compound & symmetry & system & method & remark & highest zone-center phonon frequency [cm⁻¹] & experimental value \\
\hline
scrutinyite-type SnO$_{2}$ & - & shear strain of +3.6% between the [010] and [100] directions & DFT (PBEsol) & without LO-TO splitting & 718 & unstrained SnO2 (rutile, P42/mnm): highest zone-centre phonon = 777 cm⁻¹ (single crystal, B2g mode) \\
AlY$_{2}$Si$_{2}$ & Immm, no. 71 & - & hybrid DFT (HSE06) & without LO-TO splitting & 386 & - \\
AlAu$_{2}$Ta & P6$_{3}$/mmc, no. 194 & - & PET-OMat-S (machine-learned potential) & without LO-TO splitting & 276 & - \\
B$_{5}$N$_{3}$As$_{2}$ & Imm2, no. 44 & - & PET-MAD-S 1.6 (machine-learned potential) & without LO-TO splitting & 1026 & - \\